DFT results

ωB97X-D3(BJ) run on the gas-phase protolysis MoO(OH)Cl3 + H2O → MoO(OH)2Cl2 + HCl finished: d(Mo-Cl) for the reacting bond of reactant 1 = 2.29 Å, MBO of the reacting Mo–Cl bond in reactant 1 = 1.02, Hirshfeld stockholder charge of the first reactant's molybdenum atom = 0.88 e, H–O bond length (reacting bond, second reactant) = 0.96 Å, H–O Mayer bond order in the second reactant (reacting bond) = 1.00
ωB97X-D3(BJ) run on the reactant complex of the gas-phase ligand exchange MoOCl3 + Al(C2H5)3 → MoO(C2H5)Cl2 + Al(C2H5)2Cl, doublet finished: length of the Mo–Cl bond that is cleaved in the reaction = 2.24 Å, Mayer bond order of the Mo–Cl bond broken in the reaction = 1.12, length of the Al–C bond that is cleaved in the reaction = 1.98 Å, Mayer bond order of the Al–C bond broken in the reaction = 0.95, Mo-C bond distance (bond that forms during the reaction) = 3.55 Å, molybdenum-carbon bond order from Mayer analysis for the bond that the reaction forms = 0.00